methylated amorphous SiO2 with 2.8 Si-CH3/nm² and 1.4 OH/nm² (model of SiOCH), reaction C6H15Si* + H2 → C6H16Si + H* at a full inhibitor layer of butyl(dimethylamino)dimethylsilane (bound by SiMe2(nBu)(NMe2) + H* → SiC6H15* + C2H7N; 0.7 per nm²), 1.45 nm² cell, gas at 10 Pa
functional: transition-state theory on optB88-vdW//r²SCAN+rVV10
remark: r2SCAN+rVV10 missed its lab check on layers' densities and losses; one patch of a glass that a learned potential made; the slab may have a lower form
Ea(from adsorbed state, 250 °C) in the Arrhenius rate law: 2.56 eV
log10 of the first-order rate constant for reaction of the adsorbed species, in s⁻¹, at 250 °C: -16.5
log kb (base 10, backward reaction, s⁻¹) at 250 °C: -1.1
Arrhenius activation energy for desorption of the gaseous product at 250 °C: 0.70 eV
log10 of the rate coefficient for desorption of the gaseous product in s⁻¹ at 250 °C: 10.8
log10 of the reaction probability per surface collision at 250 °C: -27.4